Compound	Space group	Functional	400–700 nm absorption cross section per volume of a sphere in water in the small-particle limit [μm²/μm³]	700–1350 nm absorption cross section per volume of a sphere in water in the small-particle limit [μm²/μm³]
Y2Pd3	Immm	r2SCAN	18	7.5
Ca2In5Sn5	P-1	r2SCAN	10	2.6
BaNi9P5	P63/mmc	r2SCAN	18	5.7
Ca2Pt4SnGe3	P-4m2	r2SCAN	30	4.9